Calculated properties

| crystal | system | theory | remark | O 1s BE shift (initial state only) vs. mean O BE of the defect-free film [eV] | change in the atom's initial-state O 1s binding energy on introducing the defect [eV] |
|---|---|---|---|---|---|
| amorphous Ga-Zn oxide (Ga:Zn = 1:2) | O atom (bonded to 5 Zn; to 4 Zn without the defect; 3.59 Å from the defect) at an O vacancy holding two H (charge +2; as one H on metal and a hydroxyl; the missing O was bonded to 1 Ga and 3 Zn; nearest metals Ga at 1.7 Å, Zn at 2.1 Å, Zn at 2.3 Å, Zn at 2.9 Å and Ga at 3.4 Å) | DFT (r2SCAN) | not checked against measurements; a learned potential made the glass; without the cell's charged background, about 0.2 eV higher per unit of positive charge; with the core hole its sign may differ | 1.02 | 0.78 |
| amorphous Ga-Zn oxide (Ga:Zn = 5:1) | O atom (bonded to 2 Ga and 1 Zn; 3.31 Å from the defect) at an O vacancy (charge 0; the missing O was bonded to 3 Ga; nearest metals Ga at 1.5 Å, Ga at 1.5 Å, Ga at 2.4 Å, Ga at 2.9 Å and Ga at 3.3 Å) | DFT (r2SCAN) | not checked against measurements; a learned potential made the glass; with the core hole its sign may differ | -0.50 | 0.05 |
| a-InGaO (In:Ga = 1:1) | O atom (bonded to 1 In and 2 Ga; 3.86 Å from the defect) at an O vacancy with one H 4.3 Å away (charge -1; as H on metal; the missing O was bonded to 1 In and 2 Ga; the metals nearest to the vacant site are Ga at 1.6 Å, Ga at 1.7 Å, In at 1.8 Å, Ga at 2.7 Å and Ga at 4.2 Å) | DFT (r2SCAN) | not checked against measurements; a learned potential made the glass; metals trap two of the electrons, and in HSE06 such forms are almost never as stable as charge +1; without the cell's charged background, about 0.2 eV higher per unit of positive charge; with the core hole its sign may differ | -0.31 | 0.02 |
| amorphous InGaZnO_x (In/Ga/Zn molar ratio 3/2/1) | O atom (bonded to 2 In and 2 Zn; 3.50 Å from the defect) at an O vacancy (charge +2; the missing O was bonded to 1 In, 1 Ga and 1 Zn; nearest metals Ga at 2.2 Å, In at 2.5 Å, Zn at 2.6 Å, In at 3.1 Å and Ga at 3.5 Å) | DFT (r2SCAN) | not checked against measurements; a learned potential made the glass; without the cell's charged background, about 0.2 eV higher per unit of positive charge; with the core hole its sign may differ | 0.45 | 0.01 |
| amorphous InGaZnO₄ (a-InGaZnO₄) | O atom (bonded to 3 In and 1 Zn; 3.96 Å from the defect) at interstitial H (charge +1; as a hydroxyl; nearest metals Ga at 2.6 Å, In at 2.7 Å, In at 2.7 Å, Ga at 3.0 Å and Zn at 3.4 Å) | DFT (r2SCAN) | not checked against measurements; a learned potential made the glass; includes a lasting rearrangement of the glass; without the cell's charged background, about 0.2 eV higher per unit of positive charge; with the core hole its sign may differ | -0.15 | -0.03 |
| amorphous InGaZnO_x (In/Ga/Zn molar ratio 3/1/1) | O atom (bonded to 3 In and 1 Ga; 2.84 Å from the defect) at an O vacancy with one H 3.6 Å away (charge -1; as H on metal; the missing O was bonded to 3 In; the metals nearest to the vacant site are Ga at 1.7 Å, In at 1.7 Å, In at 2.3 Å, In at 3.1 Å and In at 3.1 Å) | DFT (r2SCAN) | not checked against measurements; a learned potential made the glass; it may ionize in a larger cell; metals trap two of the electrons, and in HSE06 such forms are almost never as stable as charge +1; without the cell's charged background, about 0.2 eV higher per unit of positive charge; with the core hole its sign may differ | -0.14 | 0.22 |
| amorphous In-Ga-Zn oxide (In:Ga:Zn = 4:1:1) | O atom (bonded to 4 In; 2.85 Å from the defect) at an O vacancy holding one H (charge +1; as H on metal; the missing O was bonded to 3 In; nearest metals In at 2.1 Å, In at 2.3 Å, In at 2.5 Å, In at 3.1 Å and In at 3.2 Å) | DFT (r2SCAN) | not checked against measurements; a learned potential made the glass; without the cell's charged background, about 0.2 eV higher per unit of positive charge; with the core hole its sign may differ | 0.27 | 0.14 |
| a-InGaO (In:Ga = 1:2) | O atom (bonded to 1 In and 2 Ga; 3.62 Å from the defect) at an O vacancy (charge 0; the missing O was bonded to 3 Ga; nearest metals Ga at 1.5 Å, Ga at 1.6 Å, Ga at 2.6 Å, In at 3.1 Å and Ga at 3.4 Å) | DFT (r2SCAN) | not checked against measurements; a learned potential made the glass; with the core hole its sign may differ | 0.17 | -0.12 |